Calculated properties

surface reaction SiClF3* → SiF3* + Cl* over ZrSi2(021), Si-terminated, axes c < a < b / harmonic transition-state theory on rev-vdW-DF2 (remark: this method missed its lab check on barriers; DFT didn't follow the whole path) / log10 of the forward rate constant in s⁻¹ at 200 °C: 6.0 / log10 of the forward rate constant in s⁻¹ at 300 °C: 7.0 / log10 of the forward rate constant in s⁻¹ at 400 °C: 7.6 / lg(k_rev/s⁻¹) at 300 °C, site-normalised, unit coverages: -5.6 / base-10 logarithm of the reactive sticking coefficient at 300 °C: -6.9